| Formula | Symmetry | System | Method | Remark | Result |
|---|---|---|---|---|---|
| CaAs2O6 | P6_3/mcm | - | r2SCAN | - | frequency of the strongest IR mode 549 cm⁻¹; integrated IR intensity (strongest peak) 2492 km/mol; total infrared absorption intensity 5922 km/mol; highest longitudinal-optic (LO) polar mode frequency 787 cm⁻¹ |
| AgZnFeF6 | P-31c | - | r2SCAN+U | without LO-TO splitting | ω_max(Γ) 521 cm⁻¹ |
| BaGe7P12 | R-3 | - | r2SCAN + spin-orbit coupling | The undoped crystal's own electrons and holes change the coefficient by 10 μV/K or more up to 10¹⁸ per cm³ at 900 K, and the second set's often at heavier doping and lower temperature too. Those values hang on the gap, and on giving electrons and holes the same relaxation time. r2SCAN usually makes a gap too narrow. HSE06 gives these bands a gap of 1.62 eV | equilibrium electron-hole pair density of the undoped crystal at 900 K 1.4e+17 per cm³ |
| skutterudite SrRu4Sb12 | - | - | r2SCAN | - | relative volume increase due to zero-point motion 0.31 % of volume; 300 K volume 24.30 Å³ per atom; mass density at 300 K 7.85 g/cc; static-lattice bulk modulus 100 GPa; incompressibility at 0 K 98 GPa; incompressibility at 300 K 96 GPa |
| Zn2SeS | P3m1 | - | HSE06 | - | high-frequency dielectric constant 5.53; optical refractive index 2.35; birefringence magnitude 0.021; reflectivity below the band gap 0.163; clamped-ion polarisability 12.1 Å³ per formula unit |
| Zn2GeSiN4 | I-42m | - | HSE06 | - | high-frequency dielectric constant 4.93; optical refractive index 2.22; birefringence magnitude 0.001; reflectivity below the band gap 0.144; clamped-ion polarisability 11.6 Å³ per formula unit |
| ordered In0.5Ga0.5As0.5P0.5 | R3m | T/K = 600 | r2SCAN+rVV10 | - | phononic part of the thermal conductivity 9.2 W/m·K; κ_L (isotopically pure) 9.2 W/m·K; phonon thermal conductivity for a grain size of 100 nm 4.7 W/m·K; phonon thermal diffusivity D_ph 5.4 mm²/s; heat capacity at constant volume (C_v) 1.69 MJ/(m³ K); anharmonic linewidth/frequency (heat-capacity-weighted, %) 2.3 |
| SrZnSn | P63/mmc | holes | r2SCAN + spin-orbit coupling | The undoped crystal's own electrons and holes change the coefficient by 10 μV/K or more up to 10²⁰ per cm³ at 300 K, up to 10²⁰ at 600 K and up to 10²⁰ at 900 K, and the second set's often at heavier doping and lower temperature too. Those values, of which some even have their sign reversed, hang on the overlap, and on giving electrons and holes the same relaxation time. r2SCAN can close a real gap. HSE06 gives these bands no gap | Seebeck coefficient at 900 K and a carrier concentration of 1e+18 cm⁻³ -20 μV/K; Seebeck coefficient at 900 K and a carrier concentration of 1e+19 cm⁻³ -19 μV/K; Seebeck coefficient at 900 K and a carrier concentration of 1e+20 cm⁻³ -5 μV/K; Seebeck coefficient at 900 K and a carrier concentration of 1e+21 cm⁻³ 43 μV/K |
| Sr3Mg2Cu2As4 | P-3m1 | T/K = 600 | r2SCAN | - | intragrain lattice thermal conductivity along a for a grain size of 100 nm 1.8 W/m·K; b-axis lattice thermal conductivity of a single 100 nm grain 1.8 W/m·K; intragranular κ_lat along the c axis (grain size 100 nm) 1.3 W/m·K |
| AgMg2AlS4 | I-42m | - | r2SCAN | - | mean longitudinal optical phonon energy 50 meV |
| RhSbO4 | I41md | holes | r2SCAN + spin-orbit coupling | The undoped crystal's own electrons and holes change the coefficient by 10 μV/K or more up to 10¹⁸ per cm³ at 600 K and up to 10²⁰ at 900 K, and the second set's often at heavier doping and lower temperature too. Those values, of which some even have their sign reversed, hang on the gap, and on giving electrons and holes the same relaxation time. r2SCAN usually makes a gap too narrow. HSE06 gives these bands a gap of 1.98 eV | Seebeck coefficient at 900 K and a carrier concentration of 1e+18 cm⁻³ -371 μV/K; Seebeck coefficient at 900 K and a carrier concentration of 1e+19 cm⁻³ -26 μV/K; Seebeck coefficient at 900 K and a carrier concentration of 1e+20 cm⁻³ 428 μV/K; Seebeck coefficient at 900 K and a carrier concentration of 1e+21 cm⁻³ 248 μV/K |
| CrWO4 | Cmmm | T/K = 300 | r2SCAN+U | - | frequency at 50% cumulative lattice thermal conductivity for 100 nm grains 132 cm⁻¹; frequency at 90% cumulative lattice thermal conductivity for 100 nm grains 312 cm⁻¹ |